DFT results

TiN(100) (clean surface), reaction [C2H3O2]* + Ru(cymene)(chd) → [C2H3O2]Ru(cymene)* + chd (Ru(cymene)(chd) = (1,3-cyclohexadiene)(p-cymene)ruthenium) at a full inhibitor layer of acetic acid (bound by AcOH → C2H3O2* + ½ H2; 5.6 per nm²), less one molecule per cell,, simulation cell cross-section 1.78 nm² by rev-vdW-DF2//r²SCAN+rVV10 (remark: not checked against measurements; a higher saddle may lie on the way; from a constrained structure, not a true saddle) -> ETS − E(separated reactants) 2.97 eV, activation energy Ea referenced to the adsorbed state 3.84 eV
bare a-HfO2, methoxo(methyl)bis(methylcyclopentadienyl)hafnium adsorbed, in-plane cell area 1.19 nm², pressure of the gas 10 Pa by transition-state theory on HSE06-D3(BJ)//r²SCAN+rVV10 (remark: not checked against measurements; crowded by its periodic images; one patch of a glass that a learned potential made; the adsorbed molecule has a nearly broken bond) -> log10 of the equilibrium fractional coverage by the intact molecule at 250 °C, ignoring reactions 0.0